Simulation summary

* half-Heusler ScPtSb: Boltzmann equation in the hybrid HSE06 share of the lattice thermal conductivity that is tunnelling between modes at 300 K by the Boltzmann equation in HSE06 0.50 %, ratio of the best direction's lattice thermal conductivity to the worst's at 300 K by the Boltzmann equation in HSE06 1.00, lattice thermal conductivity in its worst direction at 300 K by the Boltzmann equation in HSE06 13.94 W/(m K), mean width of the phonons, as a share of their frequency, in HSE06 at 300 K 0.5 %, mean lattice thermal conductivity at 300 K by the Boltzmann equation in HSE06 13.94 W/(m K)
* monoclinic HfO2: Boltzmann equation in the hybrid HSE06 share of the lattice thermal conductivity that is tunnelling between modes at 300 K by the Boltzmann equation in HSE06 2.90 %, ratio of the best direction's lattice thermal conductivity to the worst's at 300 K by the Boltzmann equation in HSE06 1.28, lattice thermal conductivity in its worst direction at 300 K by the Boltzmann equation in HSE06 10.33 W/(m K), mean width of the phonons, as a share of their frequency, at 300 K by the Boltzmann equation in HSE06 1.42 %, mean lattice thermal conductivity at 300 K by the Boltzmann equation in HSE06 12.15 W/(m K), mean lattice thermal conductivity in HSE06 at 300 K in grains of 20 nm 5.19 W/(m K) [observed: thermal conductivity 1.14 W/(m K) (monoclinic)]
* CuAl3Sb2Te2 (space group P-4m2): Boltzmann equation in the hybrid HSE06 share of the lattice thermal conductivity that is tunnelling between modes at 300 K by the Boltzmann equation in HSE06 0.34 %, ratio of the best direction's lattice thermal conductivity to the worst's at 300 K by the Boltzmann equation in HSE06 1.68, lattice thermal conductivity in its worst direction at 300 K by the Boltzmann equation in HSE06 9.66 W/(m K), mean width of the phonons, as a share of their frequency, at 300 K by the Boltzmann equation in HSE06 0.63 %, mean lattice thermal conductivity at 300 K by the Boltzmann equation in HSE06 14.02 W/(m K), mean lattice thermal conductivity in HSE06 at 300 K in grains of 20 nm 3.01 W/(m K)
* NaScGe2O6 (space group C2/c): Boltzmann equation in the hybrid HSE06 share of the lattice thermal conductivity that is tunnelling between modes at 300 K by the Boltzmann equation in HSE06 19.00 %, ratio of the best direction's lattice thermal conductivity to the worst's at 300 K by the Boltzmann equation in HSE06 1.72, lattice thermal conductivity in its worst direction at 300 K by the Boltzmann equation in HSE06 2.45 W/(m K), mean width of the phonons, as a share of their frequency, at 300 K by the Boltzmann equation in HSE06 3.40 %, mean lattice thermal conductivity in HSE06 at 300 K 3.15 W/(m K)
* ordered CuGaSe1.5S0.5 (space group C2): Boltzmann equation in the hybrid HSE06 share of the lattice thermal conductivity that is tunnelling between modes at 300 K by the Boltzmann equation in HSE06 1.75 %, ratio of the best direction's lattice thermal conductivity to the worst's at 300 K by the Boltzmann equation in HSE06 1.14, lattice thermal conductivity in its worst direction at 300 K by the Boltzmann equation in HSE06 5.78 W/(m K), mean width of the phonons, as a share of their frequency, at 300 K by the Boltzmann equation in HSE06 2.16 %, mean lattice thermal conductivity in HSE06 at 300 K 6.11 W/(m K)
* CdGa4Sb4Se (space group R3m): Boltzmann equation in the hybrid HSE06 share of the lattice thermal conductivity that is tunnelling between modes at 300 K by the Boltzmann equation in HSE06 1.00 %, ratio of the best direction's lattice thermal conductivity to the worst's at 300 K by the Boltzmann equation in HSE06 1.61, lattice thermal conductivity in its worst direction at 300 K by the Boltzmann equation in HSE06 8.12 W/(m K), mean width of the phonons, as a share of their frequency, at 300 K by the Boltzmann equation in HSE06 0.80 %, mean lattice thermal conductivity in HSE06 at 300 K 11.43 W/(m K)
* CuGa3As2Te2 (space group P-4m2): Boltzmann equation in the hybrid HSE06 share of the lattice thermal conductivity that is tunnelling between modes at 300 K by the Boltzmann equation in HSE06 0.55 %, ratio of the lattice thermal conductivity in HSE06 at 300 K in the best direction to that in the worst 1.87, lattice thermal conductivity in HSE06 at 300 K in the worst direction 7.31 W/(m K), mean width of the phonons, as a share of their frequency, in HSE06 at 300 K 0.7 %, mean lattice thermal conductivity at 300 K by the Boltzmann equation in HSE06 11.54 W/(m K)
* Ca2Ru3O8 (space group C2/m): Boltzmann equation in the hybrid HSE06 share of the lattice thermal conductivity that is tunnelling between modes at 300 K by the Boltzmann equation in HSE06 2.74 %, mean width of the phonons, as a share of their frequency, in HSE06 at 300 K 1.1 %
* SbO(AsO4) (space group P212121): Boltzmann equation in the hybrid HSE06 share of the lattice thermal conductivity that is tunnelling between modes at 300 K by the Boltzmann equation in HSE06 6.20 %, ratio of the best direction's lattice thermal conductivity to the worst's at 300 K by the Boltzmann equation in HSE06 2.67, lattice thermal conductivity in its worst direction at 300 K by the Boltzmann equation in HSE06 2.67 W/(m K), mean width of the phonons, as a share of their frequency, at 300 K by the Boltzmann equation in HSE06 1.50 %, mean lattice thermal conductivity in HSE06 at 300 K 4.48 W/(m K)
* FeAl3 (space group P42/mnm): Boltzmann equation in the hybrid HSE06 share of the lattice thermal conductivity that is tunnelling between modes at 300 K by the Boltzmann equation in HSE06 3.74 %, ratio of the best direction's lattice thermal conductivity to the worst's at 300 K by the Boltzmann equation in HSE06 1.24, lattice thermal conductivity in its worst direction at 300 K by the Boltzmann equation in HSE06 8.94 W/(m K), mean width of the phonons, as a share of their frequency, at 300 K by the Boltzmann equation in HSE06 0.97 %, mean lattice thermal conductivity in HSE06 at 300 K 10.35 W/(m K) [observed: FeAl3 (C2/m): thermal conductivity 7.95 W/(m K) (thin reaction layer between steel and cast Al)]
* Ba3Sn2 (space group P43212): Boltzmann equation in the hybrid HSE06 share of the lattice thermal conductivity that is tunnelling between modes at 300 K by the Boltzmann equation in HSE06 20.40 %, ratio of the lattice thermal conductivity in HSE06 at 300 K in the best direction to that in the worst 1.03, lattice thermal conductivity in HSE06 at 300 K in the worst direction 0.68 W/(m K), mean width of the phonons, as a share of their frequency, in HSE06 at 300 K 2.1 %, mean lattice thermal conductivity at 300 K by the Boltzmann equation in HSE06 0.70 W/(m K)
* Al2SiTe (space group I-42d): Boltzmann equation in the hybrid HSE06 share of the lattice thermal conductivity that is tunnelling between modes at 300 K by the Boltzmann equation in HSE06 0.67 %, ratio of the best direction's lattice thermal conductivity to the worst's at 300 K by the Boltzmann equation in HSE06 1.10, lattice thermal conductivity in its worst direction at 300 K by the Boltzmann equation in HSE06 15.06 W/(m K), mean width of the phonons, as a share of their frequency, at 300 K by the Boltzmann equation in HSE06 0.67 %, mean lattice thermal conductivity at 300 K by the Boltzmann equation in HSE06 16.02 W/(m K), mean lattice thermal conductivity in HSE06 at 300 K in grains of 20 nm 2.85 W/(m K)
* CaZn2As2 (space group P-3m1): Boltzmann equation in the hybrid HSE06 share of the lattice thermal conductivity that is tunnelling between modes at 300 K by the Boltzmann equation in HSE06 3.55 %, ratio of the best direction's lattice thermal conductivity to the worst's at 300 K by the Boltzmann equation in HSE06 1.51, lattice thermal conductivity in its worst direction at 300 K by the Boltzmann equation in HSE06 3.24 W/(m K), mean width of the phonons, as a share of their frequency, at 300 K by the Boltzmann equation in HSE06 2.05 %, mean lattice thermal conductivity at 300 K by the Boltzmann equation in HSE06 4.34 W/(m K), mean lattice thermal conductivity in HSE06 at 300 K in grains of 20 nm 2.01 W/(m K)
* RbInTe2 (space group I4/mcm): Boltzmann equation in the hybrid HSE06 share of the lattice thermal conductivity that is tunnelling between modes at 300 K by the Boltzmann equation in HSE06 7.81 %, ratio of the best direction's lattice thermal conductivity to the worst's at 300 K by the Boltzmann equation in HSE06 3.85, lattice thermal conductivity in its worst direction at 300 K by the Boltzmann equation in HSE06 0.48 W/(m K), mean width of the phonons, as a share of their frequency, at 300 K by the Boltzmann equation in HSE06 3.00 %, mean lattice thermal conductivity in HSE06 at 300 K 0.943 W/(m K)
* ordered Mg0.5Cd0.5Te (space group P-4m2): Boltzmann equation in the hybrid HSE06 share of the lattice thermal conductivity that is tunnelling between modes at 300 K by the Boltzmann equation in HSE06 0.65 %, ratio of the best direction's lattice thermal conductivity to the worst's at 300 K by the Boltzmann equation in HSE06 1.17, lattice thermal conductivity in its worst direction at 300 K by the Boltzmann equation in HSE06 5.69 W/(m K), mean width of the phonons, as a share of their frequency, at 300 K by the Boltzmann equation in HSE06 1.10 %, mean lattice thermal conductivity in HSE06 at 300 K 6.35 W/(m K)
* BaZr(BO3)2 (space group R-3c): Boltzmann equation in the hybrid HSE06 share of the lattice thermal conductivity that is tunnelling between modes at 300 K by the Boltzmann equation in HSE06 17.31 %, ratio of the best direction's lattice thermal conductivity to the worst's at 300 K by the Boltzmann equation in HSE06 1.30, lattice thermal conductivity in its worst direction at 300 K by the Boltzmann equation in HSE06 1.88 W/(m K), mean width of the phonons, as a share of their frequency, at 300 K by the Boltzmann equation in HSE06 3.47 %, mean lattice thermal conductivity at 300 K by the Boltzmann equation in HSE06 2.25 W/(m K), mean lattice thermal conductivity in HSE06 at 300 K in grains of 20 nm 1.53 W/(m K)
* PbVO3 (space group P4mm): Boltzmann equation in the hybrid HSE06 share of the lattice thermal conductivity that is tunnelling between modes at 300 K by the Boltzmann equation in HSE06 1.58 %, mean width of the phonons, as a share of their frequency, at 300 K by the Boltzmann equation in HSE06 1.91 %
* LaSnF7 (space group P21/c): Boltzmann equation in the hybrid HSE06 share of the lattice thermal conductivity that is tunnelling between modes at 300 K by the Boltzmann equation in HSE06 23.21 %, ratio of the best direction's lattice thermal conductivity to the worst's at 300 K by the Boltzmann equation in HSE06 1.17, lattice thermal conductivity in its worst direction at 300 K by the Boltzmann equation in HSE06 1.61 W/(m K), mean width of the phonons, as a share of their frequency, at 300 K by the Boltzmann equation in HSE06 3.58 %, mean lattice thermal conductivity in HSE06 at 300 K 1.78 W/(m K)
* Cd2B2O5 (space group P-1): Boltzmann equation in the hybrid HSE06 share of the lattice thermal conductivity that is tunnelling between modes at 300 K by the Boltzmann equation in HSE06 16.87 %, ratio of the best direction's lattice thermal conductivity to the worst's at 300 K by the Boltzmann equation in HSE06 1.52, lattice thermal conductivity in HSE06 at 300 K in the worst direction 1.93 W/(m K), mean width of the phonons, as a share of their frequency, at 300 K by the Boltzmann equation in HSE06 4.59 %, mean lattice thermal conductivity at 300 K by the Boltzmann equation in HSE06 2.37 W/(m K)
* orthorhombic CaTiO3: Boltzmann equation in the hybrid HSE06 share of the lattice thermal conductivity that is tunnelling between modes at 300 K by the Boltzmann equation in HSE06 46.73 %, ratio of the lattice thermal conductivity in HSE06 at 300 K in the best direction to that in the worst 1.1, lattice thermal conductivity in HSE06 at 300 K in the worst direction 2.91 W/(m K), mean width of the phonons, as a share of their frequency, in HSE06 at 300 K 7.4 %, mean lattice thermal conductivity at 300 K by the Boltzmann equation in HSE06 3.01 W/(m K) [observed: thermal conductivity 0.0473 W/(cm K) (317.8 K)]
* X2-Y2SiO5: Boltzmann equation in the hybrid HSE06 share of the lattice thermal conductivity that is tunnelling between modes at 300 K by the Boltzmann equation in HSE06 12.93 %, ratio of the best direction's lattice thermal conductivity to the worst's at 300 K by the Boltzmann equation in HSE06 1.12, lattice thermal conductivity in its worst direction at 300 K by the Boltzmann equation in HSE06 3.55 W/(m K), mean width of the phonons, as a share of their frequency, at 300 K by the Boltzmann equation in HSE06 1.80 %, mean lattice thermal conductivity at 300 K by the Boltzmann equation in HSE06 3.81 W/(m K), mean lattice thermal conductivity in HSE06 at 300 K in grains of 20 nm 1.93 W/(m K) [observed: thermal conductivity 4.4 W/(m K) (monoclinic C2/c, single crystal, 303 K, undoped)]
* CaV2O5 (space group Pmmn): Boltzmann equation in the hybrid HSE06 share of the lattice thermal conductivity that is tunnelling between modes at 300 K by the Boltzmann equation in HSE06 5.74 %, mean width of the phonons, as a share of their frequency, at 300 K by the Boltzmann equation in HSE06 1.84 %
* CuPt-ordered Ga0.5Al0.5As: Boltzmann equation in the hybrid HSE06 share of the lattice thermal conductivity that is tunnelling between modes at 300 K by the Boltzmann equation in HSE06 0.17 %, ratio of the best direction's lattice thermal conductivity to the worst's at 300 K by the Boltzmann equation in HSE06 1.18, lattice thermal conductivity in its worst direction at 300 K by the Boltzmann equation in HSE06 39.36 W/(m K), mean width of the phonons, as a share of their frequency, at 300 K by the Boltzmann equation in HSE06 0.31 %, mean lattice thermal conductivity in HSE06 at 300 K 44.2 W/(m K) [observed: Ga0.5Al0.5As (alloy, F-43m): thermal conductivity 11 W/(m K) (alloy)]
* ordered ZnGe0.5Si0.5P2 (space group I-4): Boltzmann equation in the hybrid HSE06 share of the lattice thermal conductivity that is tunnelling between modes at 300 K by the Boltzmann equation in HSE06 0.29 %, ratio of the best direction's lattice thermal conductivity to the worst's at 300 K by the Boltzmann equation in HSE06 1.00, lattice thermal conductivity in its worst direction at 300 K by the Boltzmann equation in HSE06 30.05 W/(m K), mean width of the phonons, as a share of their frequency, at 300 K by the Boltzmann equation in HSE06 0.73 %, mean lattice thermal conductivity in HSE06 at 300 K 30.1 W/(m K)